r2SCAN predicts that CaNbF7 [P21/m] has a quadrupole coupling size (Nb) of 26.0 MHz and a highest NQR line (Nb) of 4.33 MHz.
r2SCAN predicts that In₂AlP₃ [I4̄m2] has a quadrupole coupling size (Al) of 3.48 MHz and a highest NQR line (Al) of 1.04 MHz.
r2SCAN predicts that Sc₂MgAl [P4/mmm] has a quadrupole coupling size (Mg) of 3.45 MHz, a highest NQR line (Mg) of 1.04 MHz, a field gradient Vzz (Al) of -2.10 ×10²¹ V/m², a field gradient's asymmetry (Al) of 0.00, a quadrupole coupling size (Al) of 7.46 MHz and a highest NQR line (Al) of 2.24 MHz.
r2SCAN+U predicts that NiAlCrO₄ [P4₁] has a quadrupole coupling size (Al) of 2.34 MHz, a highest NQR line (Al) of 0.642 MHz, a field gradient Vzz (Cr) of -1.78 ×10²¹ V/m², a field gradient's asymmetry (Cr) of 0.24, a quadrupole coupling size (Cr) of 6.47 MHz and a highest NQR line (Cr) of 3.27 MHz.